1. trigonal SnSi3C4 (space group P3m1): GFN1-xTB (tight binding) average volume per atom 11.8 Å³/atom
2. CuAu-ordered Ga2PAs (space group P-4m2), -3% biaxial strain in the (001) plane, other dimensions held: DFT (PBEsol) strain-induced change in total energy 23.46 meV per atom, average in-plane stress (σxx + σyy)/2 (tensile > 0) -6.080 GPa
3. rhombohedral ZnSiN2 (space group R-3m): DFT (PBE) electron effective mass 0.43 m₀
4. cubic Cs2PdF6 (space group Fm-3m), +2% uniaxial strain along [111]: WC calculated Eg 2.20 eV